SevenNet-0 (machine-learned potential) run on ilmenite-type NbLiO₃ (R3̄, #148), S-on-O substitution (S(O)), site fraction 1/24 finished: substitutional energy = 2.9 eV
PET-MAD-S 1.6 (machine-learned potential) run on Pt₂B (P6₃/mmc, #194), Cl-on-B substitution (Cl(B)), site fraction 1/8 finished: substitutional energy = 3.8 eV
DFT (r2SCAN) run on Co₃FeSc₂ (R3̄m, #166), Ti-on-Sc substitution (Ti(Sc)), site fraction 1/8 (remark: doubtful) finished: substitutional energy = 0.2 eV
hybrid DFT (HSE06) run on GaAl2Sb3 (P2), Zn substituting for Ga, 1 in 4 (remark: doubtful: it includes the strain energy of another functional's geometry) finished: substitutional energy = 0.8 eV
MACE-MPA-0+D3(BJ) (machine-learned potential) run on α-As₂Te₃ (C2/m, #12), Ag-on-As substitution (Ag(As)) (6-fold site), site fraction 1/12 (remark: doubtful: it relaxed to a cell whose proportions differ from the given one's by over 8%) finished: substitutional energy = 0.1 eV
DFT (PBEsol) run on Ga₂Ti₆P (P6̄2m, #189), Mn-on-Ti substitution (Mn(Ti)) (12-fold site), site fraction 1/18 finished: substitutional energy = 0.4 eV
BEEF-vdW run on Sn₃Pd₄Sr₂As (P4̄m2, #115), Ni-on-Pd substitution (Ni(Pd)) (site 3 of 3), site fraction 1/16 (remark: doubtful: it includes the strain energy of another functional's geometry) finished: substitutional energy = 0.5 eV
DFT (r2SCAN) run on Ga3Al5N7P (P3m1), Si substituting for Al (site 2 of 5), 1 in 15 (remark: doubtful: it includes the strain energy of another functional's geometry) finished: substitutional energy = 3.0 eV
hybrid DFT (HSE06) run on chalcopyrite GaCuS₂, Ta-on-Ga substitution (Ta(Ga)), site fraction 1/8 (remark: doubtful: it includes the strain energy of another functional's geometry) finished: substitutional energy = 1.4 eV
MACE-MPA-0 (machine-learned potential) run on AuLaAs (P6₃/mmc, #194), Sn-on-As substitution (Sn(As)), site fraction 1/8 finished: substitutional energy = 0.4 eV
hybrid DFT (HSE06) run on ScSrSb (I4/mmm, #139), Hf-on-Sc substitution (Hf(Sc)), site fraction 1/10 (remark: doubtful: it includes the strain energy of another functional's geometry) finished: substitutional energy = 0.8 eV
DFT (PBEsol) run on ZnCoSr₃O₆ (R3̄c, #167), Al-on-Zn substitution (Al(Zn)), site fraction 1/4 (remark: doubtful) finished: substitutional energy = -4.2 eV
DFT (r2SCAN) run on Cd₇S₆Se (R3m, #160), As-on-S substitution (As(S)) (site 2 of 6), site fraction 1/18 finished: substitutional energy = 2.6 eV
DFT (LDA) run on Pb₇F₁₂Br₂ (P6̄, #174), Bi-on-Pb substitution (Bi(Pb)) (4-fold site), site fraction 1/14 (remark: doubtful: the cell's symmetry or starting geometry may have kept it from a lower structure) finished: substitutional energy = 2.1 eV
DFT (LDA) run on SnTaK₂O₆ (Fm3̄m, #225), Sb-on-Sn substitution (Sb(Sn)), site fraction 1/4 (remark: doubtful: it includes the strain energy of another functional's geometry) finished: substitutional energy = -1.3 eV
hybrid DFT (HSE06) run on Mn5Si3-type Y₅Si₃, Pd-on-Y substitution (Pd(Y)) (15-fold site), site fraction 1/20 (remark: doubtful: it includes the strain energy of another functional's geometry) finished: substitutional energy = 1.4 eV
DFT (r2SCAN) run on LaRhPdGa2 (I-4m2), Li substituting for Pd, 1 in 5 finished: substitutional energy = 1.2 eV
DFT (r2SCAN) run on Cr₃C₂ (Cmcm, #63), Cu-on-Cr substitution (Cu(Cr)) (site 1 of 2), site fraction 1/18 finished: substitutional energy = 1.9 eV
r2SCAN+SOC run on Sc₄YMg (P4/mmm, #123), Hf-on-Y substitution (Hf(Y)), site fraction 1/4 finished: substitutional energy = 0.3 eV
DFT (LDA) run on In₂Cu₄TiMg (P4/mmm, #123), Pd-on-Cu substitution (Pd(Cu)), site fraction 1/16 (remark: doubtful: it includes the strain energy of another functional's geometry) finished: substitutional energy = -1.2 eV
DFT (PBEsol) run on Ti₈C₅ (R3̄m, #166), Ta-on-Ti substitution (Ta(Ti)) (3-fold site), site fraction 1/16 finished: substitutional energy = 0.2 eV
DFT (PBEsol) run on FeMnCs₂C₆N₆ (I4/mmm, #139), B-on-C substitution (B(C)), site fraction 1/12 finished: substitutional energy = -0.1 eV
hybrid DFT (HSE06) run on ordered Mg₀.₅Zn₀.₅S (P4̄m2, #115), Cl-on-S substitution (Cl(S)), +1.5% (001) epitaxial strain, dopant fraction 1/16 (remark: doubtful: it includes the strain energy of another functional's geometry) finished: substitutional energy = 2.0 eV
hybrid DFT (HSE06) run on Sc₄AsTe₃ (Cmmm, #65), Sb-on-As substitution (Sb(As)), site fraction 1/4 finished: substitutional energy = 1.1 eV